Computed values

We ran DD-RSH-CAM on an O monovacancy in ordered Hf0.5Ti0.5O2 in I-4m2, tetragonal (Wyckoff 4e, x = 0, y = 0, z = 0.21) (remark: further charges may be stable; By its imaginary polar vibration the perfect crystal would distort at 0 K, and these numbers are for the undistorted form) and found that its charge-state transition level (+/2+) under the CBM is 0.95 eV. When interstitial H in Pb5Ti5O14 in P1 is calculated with DD-RSH-CAM (remark: further charges may be stable), the charge-state transition level (0/+) under the CBM is 0.69 eV. We ran r2SCAN with HSE06 band edges on F on O's site in Li3NbO4 in P2/c (site 4g at 0.26 0.14 0.02) and found that its charge-state transition level (0/+) under the CBM is 1.27 eV. When interstitial O in ordered Mg0.25Zn0.75O in Cm, monoclinic is calculated with r2SCAN with HSE06 band edges (remark: further charges may be stable), the charge-state transition level (2-/0) under the CBM is 0.54 eV. When a H interstitial defect in TiLiF5 in C2/c, monoclinic is calculated with r2SCAN with HSE06 band edges, the charge-state transition level (0/+) under the CBM is 1.00 eV and the charge-state transition level (-/0) under the CBM is 0.16 eV. When Nb on the Zr site in Zr3GeO8 in I-42m, tetragonal (2a position with (x, y, z) = (0, 0, 0)) is calculated with r2SCAN with HSE06 band edges, the charge-state transition level (-/0) under the CBM is 0.80 eV. We ran r2SCAN with HSE06 band edges on F on the O site in columbite magnesium niobate (Wyckoff position 8d at (0.08, 0.12, 0.59)) and found that its charge-state transition level (0/+) under the CBM is 1.08 eV and its charge-state transition level (-/0) under the CBM is 0.91 eV. We ran r2SCAN with HSE06 band edges on Cl on the O site in Bi2CaO4 in C2/m, monoclinic (on the 4i (0.37, 0, 0.04) site) (remark: further charges may be stable) and found that its charge-state transition level (0/+) under the CBM is 0.26 eV. We ran r2SCAN with HSE06 band edges on Br on the N site in Li6NBr3 in Ibca, orthorhombic (8a position with (x, y, z) = (0, 0, 0)) (remark: further charges may be stable) and found that its charge-state transition level (0/+) under the CBM is 0.18 eV. When Ag on the Ba site in Ag2BaO2 in I41/amd, tetragonal is calculated with r2SCAN with HSE06 band edges (remark: further charges may be stable), the charge-state transition level (3-/-) under the CBM is 0.25 eV. When Nb on the Ti site in Ti3Ca2O8 in C2/m, monoclinic (4h site at (0, 0.27, 0.5)) is calculated with DD-RSH-CAM (remark: further charges may be stable), the charge-state transition level (0/+) under the CBM is 1.10 eV. When Mo on the vanadium site in strontium metavanadate in C2/m, monoclinic is calculated with r2SCAN with HSE06 band edges (remark: The perfect crystal gains by a distortion that a defect or a carrier set off in another calculation, so it is probably unstable at 0 K, and these numbers are for the undistorted form), the charge-state transition level (0/+) under the CBM is 0.77 eV.